First-principles data

At the r2SCAN+D3(BJ)-ATM level, a neutral Cd vacancy (site 1 of 8) in Cd8S3Se5 in P3m1 (48-atom cell) (remark: doubtful: the moment doesn't fit the electron count, so bands are partly filled on this k-mesh) shows a total magnetic moment per cell of 1.18 Bohr magnetons and a largest atomic spin magnetic moment of 0.218 Bohr magnetons.